Compound  Case  Theory  Remark  Theoretical intrinsic band gap of the host material [eV]
Si3Ge (P-4m2) with In on 1.56% of the Ge sites (1.9×10²⁰ cm⁻³)  ordered alloy, periodic array of neutral dopants, at the undoped r2SCAN lattice, no spin-orbit coupling  r²SCAN  not checked against measurements  0.553